Calculated properties

crystal & space group & case & functional & remark & ΔE_sub [eV] \\
\hline
Ag2ZnIn & I4/mmm & Au substituting for Ag, 1 in 16 & BEEF-vdW & doubtful: it includes the strain energy of another functional's geometry & -0.24 \\
GaAl5As4Sb2 & P2, No. 3 & Be-for-Al substitution (site 1 of 3), sublattice concentration 1/10 & HSE06 & - & 1.50 \\
Al8PAs6Sb & Pmm2 & Se substituting for Sb, 1 in 4 & r2SCAN & doubtful & -0.50 \\
LaCO & C2/m, No. 12 & P-for-C substitution, sublattice concentration 1/8 & MACE-MPA-0 (machine-learned potential) & - & 0.78 \\